[DFT (PBEsol)] Ba2PtCu (R3m), -1.5% biaxial strain in the (0001) plane: density of states within about 0.2 eV of the Fermi level = 0.956 states/eV per atom, mean Fermi velocity = 2.870 10⁵ m/s, energy relative to the unstrained cell = 4.202 meV/atom, mean in-plane stress, positive in tension = -1.173 GPa
[PBEsol+SOC] Mn2GeSn (P4/mmm) (remark: not the ground state): density of states within about 0.2 eV of the Fermi level = 0.959 states/eV per atom, largest spin moment on one atom = 1.751 μB, largest orbital moment on one atom, in size = 0.025 μB
[HSE06 hybrid DFT] TaCoNiAl (F-43m) (remark: doubtful: a missing or small moment may come from starting with too little spin, or none): density of states within about 0.2 eV of the Fermi level = 0.728 states/eV per atom, mean Fermi velocity = 2.941 10⁵ m/s
[r²SCAN+rVV10] L21 Ni2CuSn, +1.5% shear strain between [110] and [001]: density of states within about 0.2 eV of the Fermi level = 0.514 states/eV per atom, mean Fermi velocity = 6.502 10⁵ m/s, energy relative to the unstrained cell = 0.905 meV/atom, shear stress = 1.524 GPa
[HSE06 hybrid DFT] TiRhPtCu (Pmmm), at 3 GPa: density of states within about 0.2 eV of the Fermi level = 0.144 states/eV per atom
[DFT-LDA] ZrCd2Sb (I-4m2), on the lattice of ZrZn2Sb: density of states within about 0.2 eV of the Fermi level = 0.366 states/eV per atom, mean Fermi velocity = 5.200 10⁵ m/s
[HSE06 hybrid DFT] Sc3InO (Pm-3m): density of states within about 0.2 eV of the Fermi level = 0.497 states/eV per atom
[BEEF-vdW] ScHf2NbC4 (P2/m): density of states within about 0.2 eV of the Fermi level = 0.161 states/eV per atom
[r2SCAN meta-GGA] MnFePtNi5 (Amm2), +2% uniaxial strain along [100]: density of states within about 0.2 eV of the Fermi level = 0.457 states/eV per atom, spin polarisation near the Fermi level = -38.63 %, largest spin moment on one atom = 3.692 μB
[r2SCAN meta-GGA] TaCo2 (Fd-3m), -4.5% uniaxial strain along [111]: density of states within about 0.2 eV of the Fermi level = 1.026 states/eV per atom, spin polarisation near the Fermi level = 1.94 %, largest spin moment on one atom = 1.491 μB
[optB88-vdW] VPdTe4 (Cm): density of states within about 0.2 eV of the Fermi level = 0.595 states/eV per atom, spin polarisation near the Fermi level = 33.65 %, largest spin moment on one atom = 1.135 μB
[MS2] layered perovskite Sr2RuO4 (I4/mmm): density of states within about 0.2 eV of the Fermi level = 0.507 states/eV per atom
[TM] ZrNb3AlN5 (Imm2), on the lattice of ZrNb3CrN5: density of states within about 0.2 eV of the Fermi level = 0.451 states/eV per atom
[LAK] TiAgNiGa (F-43m): density of states within about 0.2 eV of the Fermi level = 0.468 states/eV per atom, mean Fermi velocity = 3.369 10⁵ m/s
[OFR2] Sr2LiAl7 (P-4m2) (remark: doubtful): density of states within about 0.2 eV of the Fermi level = 0.327 states/eV per atom
[r2SCAN meta-GGA] HgVF6 (R-3): density of states within about 0.2 eV of the Fermi level = 0.554 states/eV per atom, spin polarisation near the Fermi level = 100 %, largest spin moment on one atom = 0.977 μB
[SG4] Hf2ZrGe2 (P4/mbm), on the lattice of Hf2VGe2: density of states within about 0.2 eV of the Fermi level = 0.707 states/eV per atom
[DFT (PBEsol)] ZrWCrC (P-6m2): density of states within about 0.2 eV of the Fermi level = 0.997 states/eV per atom
[r2SCAN meta-GGA] La3BiSe2 (P-3m1): density of states within about 0.2 eV of the Fermi level = 0.482 states/eV per atom
[r²SCAN+SOC] La3AuN3 (P4/mmm), +1.5% uniaxial strain along [100]: density of states within about 0.2 eV of the Fermi level = 0.252 states/eV per atom, energy relative to the unstrained cell = 2.022 meV/atom, uniaxial stress, positive in tension = 2.335 GPa
[optB86b-vdW] PdNiCuSn (Pmmm), +3.6% shear strain between [001] and [010]: density of states within about 0.2 eV of the Fermi level = 0.441 states/eV per atom, mean Fermi velocity = 5.786 10⁵ m/s, energy relative to the unstrained cell = 2.980 meV/atom, shear stress = 1.971 GPa
[MGGAC] Pb4N2HCl (R-3m): density of states within about 0.2 eV of the Fermi level = 0.147 states/eV per atom
[MS0] dimanganese nitride (Pnnm), -1% biaxial strain in the (001) plane: density of states within about 0.2 eV of the Fermi level = 0.504 states/eV per atom, spin polarisation near the Fermi level = -14.80 %, largest spin moment on one atom = 2.390 μB, energy relative to the unstrained cell = 3.666 meV/atom, mean in-plane stress, positive in tension = -4.016 GPa [expt.: unstrained Mn2N (orthorhombic, Pbcn): ordered moment 1.6 μB (for Mn, 120 K)]
[DFT (PBEsol)] Sr2Pt4AgP3 (P-4m2) (remark: doubtful): density of states within about 0.2 eV of the Fermi level = 0.413 states/eV per atom
[HSE06 hybrid DFT] Co6PtNi (C2/m), +2.4% uniaxial strain along [100], other dimensions held: density of states within about 0.2 eV of the Fermi level = 0.382 states/eV per atom, spin polarisation near the Fermi level = -46.77 %, largest spin moment on one atom = 2.099 μB
[HSE06 hybrid DFT] MgMnCoPt (F-43m), on the lattice of MgMnRhPt: density of states within about 0.2 eV of the Fermi level = 0.443 states/eV per atom, spin polarisation near the Fermi level = -36.45 %, shear modulus (Hill average) = 43.02 GPa, Young's modulus (Hill average) = 114.1 GPa, elastic constant C11 = 136.5 GPa, elastic constant C12 = 95.37 GPa
[r²SCAN+rVV10] Zr3S2Se2Te2 (P3m1): density of states within about 0.2 eV of the Fermi level = 0.182 states/eV per atom
[vdW-DF] CoPd (Pmma), -3% biaxial strain in the (001) plane: density of states within about 0.2 eV of the Fermi level = 1.008 states/eV per atom, mean Fermi velocity = 2.838 10⁵ m/s, spin polarisation near the Fermi level = -75.77 %, largest spin moment on one atom = 1.840 μB [expt.: unstrained CoPd (phase not stated): ordered moment 2 μB (for Co, neutron diffraction)]
[HSE12s] MnPt3Ni4 (P4/mmm) (remark: not the ground state): density of states within about 0.2 eV of the Fermi level = 0.299 states/eV per atom, spin polarisation near the Fermi level = -34.48 %, largest spin moment on one atom = 4.070 μB
[HSE06 hybrid DFT] trichromium silicide (Pm-3n): density of states within about 0.2 eV of the Fermi level = 0.408 states/eV per atom
[PBEsol+SOC] Mn6FeAlO2 (Fm-3m): density of states within about 0.2 eV of the Fermi level = 0.554 states/eV per atom, largest spin moment on one atom = 2.997 μB, largest orbital moment on one atom, in size = 0.065 μB
[r2SCAN meta-GGA] MoPt (Pmma), +1.5% biaxial strain in the (001) plane: density of states within about 0.2 eV of the Fermi level = 0.717 states/eV per atom, mean Fermi velocity = 3.744 10⁵ m/s, energy relative to the unstrained cell = 12.51 meV/atom, mean in-plane stress, positive in tension = 8.302 GPa